Within PET-OMat-S (machine-learned potential), GeNi<sub>3</sub>S<sub>2</sub> in No. 194 (remark: doubtful: it includes the strain energy of another functional's geometry) is found to have a formation energy per atom of -0.19 eV/atom.

Nb<sub>2</sub>Ni<sub>3</sub>Pt in No. 25 was studied in WC (remark: doubtful: it includes the strain energy of another functional's geometry), where its formation energy per atom equals -0.39 eV/atom.

Within AM05, Al<sub>4</sub>Co<sub>3</sub>Cu in No. 123 (remark: doubtful: it includes the strain energy of another functional's geometry) is found to have a formation energy per atom of -0.54 eV/atom.

Within rSCAN, As<sub>2</sub>Ga<sub>5</sub>N<sub>3</sub> in No. 139 (remark: doubtful: it includes the strain energy of another functional's geometry) is found to have a formation energy per atom of 0.27 eV/atom.

Within HSE06, FeCo2Rh in Pnma (remark: doubtful: it relaxed to a cell whose proportions differ from the given one's by over 8%) is found to have a formation energy per atom of -0.22 eV/atom.

Within HSE06, CoPdS<sub>2</sub> in No. 187 is found to have a formation energy per atom of -0.12 eV/atom.

AlFe<sub>4</sub>Si<sub>2</sub>V in No. 166 (ordering with R-3m symmetry, 50% of pairs unlike) was studied in MACE-MPA-0 (machine-learned potential), where its formation energy per atom equals -0.48 eV/atom.

Mg3Cd5S8 in R3m was studied in r2SCAN, where its formation energy per atom equals -1.11 eV/atom.